compound  case  theory  remark  segregation energy from the same defect in bulk Al3Sc (negative if bound) [eV]
diffusion of the interstitial N along the coincidence interface of Al3Sc(111) with Ti-terminated TiN(111)  matched at 1:4 surface cells, rotated by 0°, TiN strained by -3.4% and -3.4%  DFT-r2SCAN  this method missed its lab check; an idealized interface  -1.05
diffusion of the pair of substitutional Si and a vacancy on Al sites along the Σ3 (112)[1-10] symmetric tilt grain boundary in L12 Al3Sc  -  DFT-r2SCAN  not checked against measurements  -0.94